First-principles data

TiAlN2 [I-42d], Zn substituting for Al, 1 in 8
functional: OFR2
DOS near E$_{F}$ (about ±0.4 eV): 0.480 states/eV per atom

Co$_{6}$PdPtNi intermetallic [Cm, no. 8]
functional: DFT (PBEsol)
DOS near E$_{F}$ (about ±0.4 eV): 1.104 states/eV per atom
degree of spin polarisation around E$_{F}$: -59.66 %
max. atomic spin moment m$_{s}$: 1.726 μ_B
energy of mixing ΔE$_{mix}$ (reference states: Co$_{6}$Pt$_{2}$Ni and Co$_{6}$Pd$_{2}$Ni, both in space group C2/m): -1.079 meV/atom

ordered Cs$_{0.5}$K$_{0.5}$InPb [P4mm, no. 99], neutral potassium monovacancy ($\mathrm{V_{K}}$), 24-atom supercell
functional: r2SCAN meta-GGA
remark: doubtful
DOS near E$_{F}$ (about ±0.4 eV): 0.349 states/eV per atom

Mg$_{3}$Al$_{13}$ intermetallic [Amm2, no. 38], manganese replacing magnesium ($\mathrm{Mn_{Mg}}$) (next to 10 Al and 2 Mg), 1 in every 6 substituted
functional: HSE06 hybrid DFT
DOS near E$_{F}$ (about ±0.4 eV): 0.319 states/eV per atom
degree of spin polarisation around E$_{F}$: 1.06 %
net spin magnetic moment per cell: 3.757 μ_B
max. atomic spin moment m$_{s}$: 4.178 μ_B

TaW$_{3}$SSe$_{7}$ [Cm, no. 8], neutral tungsten monovacancy ($\mathrm{V_{W}}$) (next to 2 S and 4 Se), 24-atom supercell
functional: HSE06+D3(BJ)
remark: doubtful: the average over energy may be far from the value at the Fermi level itself, and can even change the other way
DOS near E$_{F}$ (about ±0.4 eV): 0.214 states/eV per atom

trigonal Mo2 S8 Ti1 W1 [#156]
functional: HSE06+D3(BJ)
DOS near E$_{F}$ (about ±0.4 eV): 0.091 states/eV per atom

ordered LaPdAl$_{0.5}$Ga$_{1.5}$Ge [C2, no. 5]
functional: DFT (PBEsol)
remark: doubtful: it relaxed to a cell whose proportions differ from the given one's by over 8%
DOS near E$_{F}$ (about ±0.4 eV): 0.274 states/eV per atom
energy of mixing ΔE$_{mix}$ (reference states: LaPdGa$_{2}$Ge and LaPdAl$_{2}$Ge, both in space group Imm2): 7.847 meV/atom

SrRhIrGe2 [I-4m2], neutral Rh vacancy, 25-atom cell
functional: rev-vdW-DF2
DOS near E$_{F}$ (about ±0.4 eV): 0.347 states/eV per atom